First-principles data

r2SCAN ΔSCF predicts that a Zn atom (neighbours O at 1.89, 1.94 and 2.08 Å; H at 1.66 Å; nearest metal Zn at 2.98 Å; 1.66 Å from the defect) at an O vacancy holding one H (charge -1; as H on metal; the missing O was bonded to 1 In and 3 Zn; nearest metals Zn at 1.7 Å, Zn at 1.9 Å, Zn at 2.6 Å, In at 3.1 Å and Ga at 3.3 Å) in amorphous InGaZnO₄ (remark: not checked against measurements; a learned potential made the glass; metals trap two of the electrons, and in HSE06 such forms are almost never as stable as charge +1; without the cell's charged background, about 0.2 eV higher per unit of positive charge) has a ΔBE(Zn 2p) relative to the Zn mean in the defect-free film of -0.01 eV.